1. H⁺ release from aqueous [Ru(C5H7O2)(H2O)4]⁺ to form dissolved [Ru(C5H7O2)(OH)(H2O)3], ligand, in any protonation state: acetylacetonate: r²SCAN-D4/SMD//B3LYP-D4 with 12 explicit outer waters (remark: the same calculation in ωB97M-V/SMD missed its lab check; the method's mean absolute error on like measurements is 2.6 log units) pKa at 25 °C 6.4
2. polar Pca2₁ phase of ZrO2 with 6.25 cat.% La and compensating vacancies on 1.56% of O sites, (111) film at -1% biaxial strain, one quasi-random Zr30La2O63 cell, uniform polarization reversal with oxygen crossing the cation planes, through Pbcm: DFT (LDA) (remark: not checked against measurements) switching barrier 119.9 meV per formula unit, energy of the reversed state relative to the start, with the dopants left in place 7.0 meV per formula unit, spontaneous polarization (half the charge switched along c) 64.7 μC/cm²
3. diamond cubic Si [Fd-3m, no. 227], substitutional boron impurity next to a substitutional gallium impurity (B(Si)–Ga(Si)), net spin 1 μB at charge -1 and 0 μB at charge -2: DD-r²SCAN (remark: the pair isn't bound at some charges; from an extrapolated curve; such values missed their lab check) relaxation energy (charge -1, from the geometry of charge -2) 0.12 eV, Huang Rhys factor (charge -1, from the geometry of charge -2) 5.5
4. β-Si3N4(0001) with 6.0 NH2 and 6.0 NH per nm², band of the antisymmetric N-H stretch of NH2 bonded to Si (one mode per cell) at the reacting site after the step N-H* + Hf(NEtMe)4 → N-Hf(NEtMe)3* + HNEtMe, 1.5 nm² cell: rev-vdW-DF2 (remark: such values missed their lab check in r2SCAN+rVV10; the product may have lower forms) harmonic wavenumber 3459 cm-1
5. monoclinic O2Zr [P2_1/c, no. 14], yttrium-on-zirconium substitution next to fluorine in an interstitial position (Y(Zr)–F(i)), charge -2, atom: F with 2 Zr at 2.22 to 2.28 Å, 7 O at 2.35 to 2.78 Å and 1 Y at 2.43 Å, part of the defect: DFT-r2SCAN Bader charge of F (ground state) -0.81 e
6. thermal ALD of Ru on the Ru(0001) surface from alternating pulses of Ru(CO)5 and 1,3-cyclohexadiene (CHD), doses: 10 Pa for 2 s then 100 Pa for 10 s, with 5 s purges, chd: 1,3-cyclohexadiene: a mean-field microkinetic model on r²SCAN+rVV10//rev-vdW-DF2 (worse than guessing on published processes) (remark: this model missed its lab check; the model has no sink for the precursor's carbon, so any that stays limits growth; unlimited, CVD-like growth from an endless supply of gas, with solid C favoured; not yet steady) net Ru growth per cycle (400 °C) 120 atoms/nm²
7. N3Ta4 [I4/mmm, no. 139], copper-on-tantalum substitution (Cu(Ta)), vacancy-ordered rock-salt structure, the lowest of the inequivalent sites: DFT-r2SCAN (remark: not checked against measurements; the ideal crystal is unstable in this method) solution energy (against bulk Cu and bulk Ta) 1.61 eV
8. zinc-blende AlAs, oxygen-on-arsenic substitution next to an aluminum-site vacancy (O(As)–V(Al)), charge -2, C3v symmetry, local vibrational mode: the 3rd highest of 4, in a phonon gap: HSE06 at r²SCAN's lattice (remark: its lab check passed, but had no case like this) harmonic wavenumber (64-site cell, one k-point) 269 cm-1